According to TM, Mo2CrMn3 (space group R-3m) (remark: doubtful: it includes the strain energy of another functional's geometry) has an energy of formation of 0.01 eV/atom.
According to r2SCAN, MgTa5O12 (space group C2) has an energy of formation of -2.80 eV/atom.
According to r2SCAN, La2NiCu (space group P4/mmm) has an energy of formation of -0.16 eV/atom.
At the HSE06 level, Mg3Pt2Sn2 (space group R-3m) shows an energy of formation of -0.65 eV/atom.
At the MACE-MPA-0 (machine-learned potential) level, ScRe5 (space group C2/m) shows an energy of formation of 0.06 eV/atom.
At the LDA level, Ti2Sn (space group P63/mmc) (remark: doubtful: it includes the strain energy of another functional's geometry) shows an energy of formation of -0.40 eV/atom.
According to rVV10, C6H8As2O4 (space group P21/c) has an energy of formation of -0.34 eV/atom.
At the r2SCAN level, Cs2Te5 (space group C2/m) shows an energy of formation of -0.69 eV/atom.
At the LDA level, CoMn (space group P4/mmm) shows an energy of formation of -0.06 eV/atom.
At the PET-OMAD-S (machine-learned potential) level, AuCuBr6 (space group P-3) shows an energy of formation of -0.22 eV/atom.
At the PET-MAD-S 1.6 (machine-learned potential) level, CaNbS3 (space group Pm-3m) shows an energy of formation of -1.37 eV/atom.
At the SevenNet-0 (machine-learned potential) level, TiFeSb (space group P63mc) (remark: doubtful: it relaxed to a cell whose proportions differ from the given one's by over 8%) shows an energy of formation of -0.40 eV/atom.
At the PET-OMat-S (machine-learned potential) level, TiWRu2Si4 (space group P2/m) shows an energy of formation of -0.41 eV/atom.
At the HSE06 level, Sr2BiAsO2Te3 (space group Cm) shows an energy of formation of -1.40 eV/atom.
According to PBEsol, MgZn6S7 (space group R3m) has an energy of formation of -0.89 eV/atom.
At the RPA@r2SCAN level, ScGa2AlN4 (space group I-4) shows an energy of formation of -1.07 eV/atom.
According to HSE06, Yb3Ag2HgGe3 (space group Imm2) (remark: doubtful: it includes the strain energy of another functional's geometry) has an energy of formation of -0.43 eV/atom.
According to MACE-MPA-0 (machine-learned potential), Ba3ZnO4 (space group R-3c) has an energy of formation of -2.36 eV/atom.
According to PBEsol, ZrSiC2 (space group P63mc) has an energy of formation of 0.02 eV/atom.
According to r2SCAN, η-Cu2In (space group P63/mmc) has an energy of formation of 0.06 eV/atom. In the lab, Cu2In (P63/mmc) shows a formation enthalpy of -24 kJ/mol, or -0.0829 eV/atom (η).
At the LDA level, ScSeCl (space group Pmmn) (remark: doubtful: it includes the strain energy of another functional's geometry) shows an energy of formation of -2.00 eV/atom.
According to SevenNet-l3i5 (machine-learned potential), Au2ZnGeS2Se2 (space group Fmm2) has an energy of formation of -0.18 eV/atom.
According to r2SCAN, Nb3Co3GeSi2 (space group P-6) has an energy of formation of -0.53 eV/atom.
According to LDA, GaAlTe2 (space group P-6m2) has an energy of formation of -0.32 eV/atom.
According to MACE-MPA-0 (machine-learned potential), FePtAgCu (space group I-4m2) has an energy of formation of 0.04 eV/atom.
At the r2SCAN level, Ge3Si4C5 (space group P3m1) shows an energy of formation of 0.66 eV/atom.
According to SCAN, LaSeBr (space group Pnma) (remark: doubtful: it includes the strain energy of another functional's geometry) has an energy of formation of -2.30 eV/atom.
According to r2SCAN+D3(BJ), Si2H6Cl5SeTa (space group Cmc21) has an energy of formation of -0.71 eV/atom.
According to MACE-MPA-0 (machine-learned potential), LaAuAl (space group C2/m) has an energy of formation of -0.65 eV/atom.
At the MACE-MPA-0 (machine-learned potential) level, MgSiS3 (space group C2/c) shows an energy of formation of -0.90 eV/atom.
At the LAK level, HgRu2P (space group Cmcm) (remark: doubtful: it includes the strain energy of another functional's geometry) shows an energy of formation of -0.10 eV/atom.
At the MACE-MPA-0 (machine-learned potential) level, Au2Bi2ZrO4Se2 (space group I4/mmm) (remark: doubtful: it includes the strain energy of another functional's geometry) shows an energy of formation of -1.29 eV/atom.